Simulation summary

Crystal & Symmetry & Theory & Remark & Formation energy [eV per atom] \\
\hline
SnSi$_3$O$_8$ & C2 & r2SCAN & doubtful: it includes the strain energy of another functional's geometry & -2.7 \\
AlInSb$_2$ & P$\bar{6}$m2 & PET-OMat-S (machine-learned potential) & - & 0.1 \\
Sr2TiSnO6 & Fm-3m & SevenNet-0 (machine-learned potential) & - & -2.7 \\
PtNi$_3$ & P$\bar{6}$m2 & PBE & - & 0.1 \\
Cu$_3$Cr$_9$O$_{16}$ & C2 & PBE+U & - & -2.0 \\
VCrS$_4$ & P$\bar{6}$m2 & PBE+D3(BJ) & - & -0.9 \\
NbSi4CGe4 & R3m & PBEsol & - & 0.3 \\
TiAsCl & P3m1 & PBE+D3(BJ) & - & -0.9 \\
PbSi$_5$C$_3$Ge$_3$ & P3m1 & PBE & - & 0.5 \\
sodium lanthanum titanate (NaLaTi$_2$O$_6$) & I$\bar{4}$2m & PBEsol & - & -3.1 \\
CuThRbS$_3$ & Cmcm & PBEsol & - & -1.5 \\
In$_3$CaNaP$_4$ & P$\bar{4}$3m & PBE & - & -0.3 \\
PbGeBi2 & R3m & rev-vdW-DF2 & - & 0.3 \\
Sn$_3$WSTe$_7$ & Pm & r2SCAN+rVV10 & - & -0.1 \\
Pb$_2$K$_2$Se$_5$ & C2/c & SCAN & - & -0.7 \\
Al$_3$BiO$_6$ & R3 & PBE & - & -2.4 \\
Mg3V9FeSi5 & P-62m & PBE & - & -0.1 \\
Cu$_4$CsSe$_3$ & P4/mmm & r2SCAN & - & -0.5 \\
PbCdSSe & Pmm2 & PBE & - & -0.5 \\
Ge$_2$SbGaTe$_5$ & P3m1 & r2SCAN & doubtful: it includes the strain energy of another functional's geometry & -0.1 \\
SnAg$_2$Zn & Fm$\bar{3}$m & MS2 & doubtful: it includes the strain energy of another functional's geometry & 0.1 \\
HgCd$_2$S$_2$Se & Imm2 & PET-OMat-S (machine-learned potential) & - & -0.5 \\
Sn$_2$GeTe$_3$ & P$\bar{3}$m1 & PET-OMAD-S (machine-learned potential) & - & -0.2 \\
AlB2P3 & R32 & PBE & - & 0.1 \\